Simulation summary

Ca2P3Pt7Zn (space group I-4m2)
functional: r2SCAN+SOC
electronic density of states near the Fermi level (within about 0.4 eV): 0.310 states/eV per atom

N4Nb3Zr (space group P-6m2), B_N (next to 6 Nb), 1 in 16
functional: r2SCAN+SOC
electronic density of states near the Fermi level (within about 0.4 eV): 0.322 states/eV per atom

HfTi3Al2 (space group P-3m1), Zr substituting for Ti (14-fold site), 5.56% Zr
functional: optB88-vdW
electronic density of states near the Fermi level (within about 0.4 eV): 1.009 states/eV per atom

AlPt4Sc2Si3 (space group P-4m2)
functional: PBEsol
electronic density of states near the Fermi level (within about 0.4 eV): 0.513 states/eV per atom

Ag3Ga2Sr (space group C2/m)
functional: mTASK
electronic density of states near the Fermi level (within about 0.4 eV): 0.373 states/eV per atom

Ba3Ag8 (space group Immm), Pd substituting for Ag (site 3 of 4), 12.5% Pd
functional: HISS
electronic density of states near the Fermi level (within about 0.4 eV): 0.316 states/eV per atom

beta-cobalt, Zr_Co, 1 in 27
functional: WC
electronic density of states near the Fermi level (within about 0.4 eV): 1.198 states/eV per atom
spin polarization near the Fermi level: -54.20 %
largest single-site spin moment (m_max): 1.600 Bohr magnetons

Sc4C2Bi (space group R-3m)
functional: TM
electronic density of states near the Fermi level (within about 0.4 eV): 0.590 states/eV per atom

Sc4Sb3Se (space group Pmm2), S substituting for Se, 1 in 4
functional: HSE06
electronic density of states near the Fermi level (within about 0.4 eV): 0.312 states/eV per atom

NbTe4Zr (space group C2/m), neutral Te_Nb, 36-atom cell
functional: r2SCAN+D3(BJ)
electronic density of states near the Fermi level (within about 0.4 eV): 0.462 states/eV per atom

ordered NbAs0.375P0.625 (space group Pmm2), Sb_P (site 3 of 5), 20% Sb
functional: HSE06
electronic density of states near the Fermi level (within about 0.4 eV): 0.202 states/eV per atom

P2RuSc6 (space group P31m), neutral H_i, 27-atom cell
functional: HSE06
electronic density of states near the Fermi level (within about 0.4 eV): 0.615 states/eV per atom

Au6Ba2Ge3 (space group P31m), neutral Au_i, 33-atom cell
functional: PBEsol
electronic density of states near the Fermi level (within about 0.4 eV): 0.371 states/eV per atom

Au2Ba6PtZn (space group R3)
functional: r2SCAN
electronic density of states near the Fermi level (within about 0.4 eV): 0.772 states/eV per atom

tungsten diphosphide (WP2) (space group Cmc2_1)
functional: HSE06
electronic density of states near the Fermi level (within about 0.4 eV): 0.132 states/eV per atom

Ag4CaPd2 (space group I4/mmm), neutral Pd_Ag, 28-atom cell
functional: vdW-DF3-opt1
electronic density of states near the Fermi level (within about 0.4 eV): 0.366 states/eV per atom

GaSiZr4 (space group I422), neutral v_Si, 24-atom cell
functional: r2SCAN
electronic density of states near the Fermi level (within about 0.4 eV): 0.798 states/eV per atom

AlGa6Y (space group P4/mmm), neutral C_i, 64-atom cell
functional: LDA
electronic density of states near the Fermi level (within about 0.4 eV): 0.391 states/eV per atom

Cu2SnTe3 (space group Cm), Cd_Cu, 1 in 10
functional: HSE12s
electronic density of states near the Fermi level (within about 0.4 eV): 0.234 states/eV per atom

AgPd14Rh (space group Amm2), neutral Rh_Pd (site 3 of 7), 48-atom cell
functional: r2SCAN+D3(BJ)
electronic density of states near the Fermi level (within about 0.4 eV): 1.240 states/eV per atom
spin polarization near the Fermi level: -36.40 %
total spin moment ms of the cell: 21.55 Bohr magnetons
largest single-site spin moment (m_max): 1.439 Bohr magnetons

Ca5Cu2In (space group Fmmm)
functional: LDA
electronic density of states near the Fermi level (within about 0.4 eV): 0.695 states/eV per atom

yttrium dicarbide (YC2) (space group C2/m), N_C (next to 1 C), 1 in 16
functional: PBEsol
electronic density of states near the Fermi level (within about 0.4 eV): 0.146 states/eV per atom

Ag12InSn3 (space group P4/mmm)
functional: AM05
electronic density of states near the Fermi level (within about 0.4 eV): 0.327 states/eV per atom

CuPtRu2Zn (space group C2/c)
functional: r2SCAN-L
electronic density of states near the Fermi level (within about 0.4 eV): 1.081 states/eV per atom

ordered Zr0.8Ti0.2In (space group P4/mmm), neutral v_Zr (site 2 of 2), 40-atom cell
functional: r2SCAN
electronic density of states near the Fermi level (within about 0.4 eV): 0.620 states/eV per atom

Ta8VN9 (space group R3m), close pair
functional: r2SCAN
electronic density of states near the Fermi level (within about 0.4 eV): 0.054 states/eV per atom

Ga5RuY (space group P4/mmm), Co_Ru, 1 in 4
functional: HSEsol
electronic density of states near the Fermi level (within about 0.4 eV): 0.249 states/eV per atom

Ca2LaZn2Ga2 (space group R-3m), neutral Zn vacancy, 28-atom cell
functional: HSE06
electronic density of states near the Fermi level (within about 0.4 eV): 0.461 states/eV per atom

Si7Zr10 (space group P-31m)
functional: HSE06
electronic density of states near the Fermi level (within about 0.4 eV): 0.445 states/eV per atom

Sb2SnZr5 (space group C2/c), neutral H_i, 32-atom cell
functional: r2SCAN
electronic density of states near the Fermi level (within about 0.4 eV): 0.694 states/eV per atom

AsNbOY (space group P4/nmm)
functional: LDA
electronic density of states near the Fermi level (within about 0.4 eV): 0.423 states/eV per atom

Hf2ZrNbN4 (space group Pmm2), Ta substituting for Nb, 1 in 4
functional: HSE06
electronic density of states near the Fermi level (within about 0.4 eV): 0.270 states/eV per atom